Hg2NBr [P63/mmc] by DFT-HSE06 → theoretical least direct gap 2.47 eV, theoretical band gap with spin-orbit coupling 2.11 eV, theoretical least direct gap with spin-orbit coupling 2.39 eV
Sr(AsF6)2 [Pm-3m] by DFT-HSE06 → theoretical least direct gap 7.26 eV, theoretical band gap with spin-orbit coupling 7.26 eV
Na2CaNpO4 [P2/m] by DFT-HSE06 → theoretical least direct gap 3.13 eV
PuCeNa₂Br₈ [P2/m] by DFT-HSE06 → theoretical least direct gap 3.47 eV